DFT results

HfCp(NMe2)3 adsorbed on bare θ-TaN(0001), ending in Ta (molecular adsorbate, areal density 1.12 nm⁻²) was studied in r2SCAN+rVV10 (remark: the surface is metastable, as it has a lower form), where its adsorption-induced deformation energy of the surface equals 0.31 eV, its adsorbate distortion energy equals 2.29 eV, its interaction term of the adsorption energy, with adsorbate and surface in their deformed geometries equals -6.21 eV and its dispersion component of the adsorption energy from the nonlocal correlation functional equals -1.50 eV.

Within r2SCAN+rVV10, EtSH adsorbed on amorphous InGaZnO4 with 6.9 OH per nm² (molecular adsorbate, areal density 0.86 nm⁻²) (remark: one small patch, and a learned potential made the glass; the surface is metastable, as it has a lower form) is found to have an adsorption-induced deformation energy of the surface of 0.23 eV, an adsorbate distortion energy of 0.03 eV, an interaction term of the adsorption energy, with adsorbate and surface in their deformed geometries of -1.08 eV and a dispersion component of the adsorption energy from the nonlocal correlation functional of -0.34 eV.

Within r2SCAN+rVV10, SiH2(NEt2)2 adsorbed on hydroxylated monoclinic HfO2(-111), with 2.3 terminal OH, 2.3 bridging OH and 2.3 H2O per nm² (coverage 0.57 per nm², intact) is found to have an adsorption-induced deformation energy of the surface of 0.08 eV, an adsorbate distortion energy of 0.06 eV, an interaction term of the adsorption energy, with adsorbate and surface in their deformed geometries of -1.24 eV and a dispersion component of the adsorption energy from the nonlocal correlation functional of -0.66 eV.

SiH2(NEt2)2 adsorbed on β-Si3N4(0001) with 6.0 NH2 and 6.0 NH per nm² (molecular adsorbate, areal density 0.67 nm⁻²) was studied in r2SCAN+rVV10, where its adsorption-induced deformation energy of the surface equals 0.02 eV, its adsorbate distortion energy equals 0.05 eV, its interaction term of the adsorption energy, with adsorbate and surface in their deformed geometries equals -0.80 eV and its dispersion component of the adsorption energy from the nonlocal correlation functional equals -0.52 eV.

Within r2SCAN+rVV10, Hf(NMe2)4 adsorbed on Si0.5Ge0.5(100)-(2×1), with one Cl on each dimer atom (molecular adsorbate, areal density 0.82 nm⁻²) (remark: one random arrangement of the alloy; at best metastable, as a reacted form is lower in r2SCAN+rVV10) is found to have an adsorption-induced deformation energy of the surface of 1.88 eV, an adsorbate distortion energy of 1.60 eV, an interaction term of the adsorption energy, with adsorbate and surface in their deformed geometries of -4.16 eV and a dispersion component of the adsorption energy from the nonlocal correlation functional of -0.96 eV.

Within r2SCAN+rVV10, HfCl$_4$ at the mono-F-terminated Si(111) surface, one F per topmost Si (molecular adsorbate, areal density 0.87 nm⁻²) (remark: an idealized termination; at best metastable, as a reacted form is lower in r2SCAN+rVV10) is found to have an adsorption-induced deformation energy of the surface of 0.01 eV, an adsorbate distortion energy of 0.03 eV, an interaction term of the adsorption energy, with adsorbate and surface in their deformed geometries of -0.40 eV, a dispersion component of the adsorption energy from the nonlocal correlation functional of -0.28 eV, a change in zero-point energy upon adsorption of 0.01 eV and a maximum harmonic frequency of the adsorbate of 397 1/cm.

Within r2SCAN+rVV10, GaMe3 adsorbed on hydroxylated anatase TiO2(001), with 4.7 terminal OH per nm² (molecular adsorbate, areal density 0.78 nm⁻²) (remark: the real surface's reconstruction is left out) is found to have an adsorption-induced deformation energy of the surface of 0.18 eV, an adsorbate distortion energy of 0.19 eV, an interaction term of the adsorption energy, with adsorbate and surface in their deformed geometries of -1.31 eV and a dispersion component of the adsorption energy from the nonlocal correlation functional of -0.29 eV.

Within r2SCAN+rVV10, Hf(NMe2)4 adsorbed on fluorinated bixbyite In2O3(111), with 3.4 bridging F per nm² (molecular adsorbate, areal density 0.56 nm⁻²) (remark: a bond of the surface opens) is found to have an adsorption-induced deformation energy of the surface of 1.67 eV, an adsorbate distortion energy of 2.68 eV, an interaction term of the adsorption energy, with adsorbate and surface in their deformed geometries of -7.51 eV and a dispersion component of the adsorption energy from the nonlocal correlation functional of -1.19 eV.

Within r2SCAN+rVV10, HfCl$_4$/4H-SiC(11$\bar{2}$0) (bare) (molecular adsorbate, areal density 0.93 nm⁻²) is found to have an adsorption-induced deformation energy of the surface of 0.61 eV, an adsorbate distortion energy of 1.85 eV, an interaction term of the adsorption energy, with adsorbate and surface in their deformed geometries of -5.50 eV, a dispersion component of the adsorption energy from the nonlocal correlation functional of -0.57 eV, a change in zero-point energy upon adsorption of 0.03 eV and a maximum harmonic frequency of the adsorbate of 397 1/cm.

VO(OiPr)3 adsorbed on α-cristobalite SiO2(101) with 4.9 single silanols per nm² (coverage 0.61 per nm², intact) was studied in r2SCAN+rVV10, where its adsorption-induced deformation energy of the surface equals 0.30 eV, its adsorbate distortion energy equals 0.11 eV, its interaction term of the adsorption energy, with adsorbate and surface in their deformed geometries equals -1.76 eV and its dispersion component of the adsorption energy from the nonlocal correlation functional equals -0.60 eV.

Within r2SCAN+rVV10, AlCl3 adsorbed on the bare (111) facet of Pd (non-dissociative adsorption, θ = 0.95 nm⁻²) is found to have an adsorption-induced deformation energy of the surface of 0.07 eV, an adsorbate distortion energy of 0.89 eV, an interaction term of the adsorption energy, with adsorbate and surface in their deformed geometries of -3.31 eV, a dispersion component of the adsorption energy from the nonlocal correlation functional of -0.55 eV, a change in zero-point energy upon adsorption of 0.00 eV and a maximum harmonic frequency of the adsorbate of 473 1/cm.

SiHCl$_3$ adsorbed on the bare (111) facet of Rh (molecular adsorbate, areal density 1.01 nm⁻²) was studied in r2SCAN+rVV10 (remark: at best metastable, as a reacted form is lower in r2SCAN+rVV10), where its adsorption-induced deformation energy of the surface equals 0.04 eV, its adsorbate distortion energy equals 0.00 eV, its interaction term of the adsorption energy, with adsorbate and surface in their deformed geometries equals -0.80 eV, its dispersion component of the adsorption energy from the nonlocal correlation functional equals -0.53 eV, its change in zero-point energy upon adsorption equals 0.00 eV and its maximum harmonic frequency of the adsorbate equals 2297 1/cm.